First-principles data

According to r2SCAN, PdPtGe (P6<sub>3</sub>mc, #186) (+1.2% biaxial strain parallel to (0001)) has a volume of 16.1 Å³/atom.
According to PET-OMAD-S (machine-learned potential), Rh<sub>2</sub>Ir<sub>3</sub>Pt<sub>3</sub> (C222, #21) has a volume of 14.2 Å³/atom.
According to r2SCAN, Pd5Ag2As (I4/mmm) (-2.25% biaxial strain in the (110) plane) has a volume of 15.6 Å³/atom.
According to r2SCAN, Li<sub>2</sub>InBiCl<sub>6</sub> (R-3, #148) has a volume of 28.7 Å³/atom.
At the HSE06 level, Pb<sub>5</sub>CdSeTe<sub>5</sub> (P3m1, #156) shows a volume of 32.5 Å³/atom.
According to MACE-MPA-0 (machine-learned potential), Ti<sub>3</sub>VMoN<sub>5</sub> (R3m, #160) has a volume of 9.5 Å³/atom.
At the optPBE-vdW level, Y<sub>3</sub>Mg<sub>4</sub>Al<sub>2</sub> (C2/m, #12) shows a volume of 24.4 Å³/atom.
At the SevenNet-l3i5 (machine-learned potential) level, ZnCu<sub>3</sub>O<sub>4</sub> (Pm-3n, #223) shows a volume of 10.3 Å³/atom.